- C$_2$GeSi$_2$Sn (space group Cm), -3% [001] uniaxial strain: SCAN calculated band gap E$_g$ 0.00 eV
- BaHfGe2Cl (space group Cc), +1.2% uniaxial strain along [100]: DFT (PBEsol) calculated band gap E$_g$ 0.00 eV